Computed values

Formula & Case & Method & Remark & Q_Bader of Ta (ground state) [e] & q_Bader(Ta) with the core hole (hole charge included) [e] & Spread of initial-state Ta 4f7/2 binding-energy shifts over like sites (maximum minus minimum) [eV] \\
\hline
bare Ta(110) slab & surface Ta atom (bonded to 2 H and 10 Ta; level with the adsorbate-free surface's top heavy atom; one of 2 alike) beside reacted SiH3(NiPr2) (split into C6H14NSi (on Ta) and 3 × H (on Ta)), areal coverage of 0.81 per square nanometer & r2SCAN on r2SCAN+rVV10 geometries & other products may be lower & 0.32 & -0.40 & 0.10 \\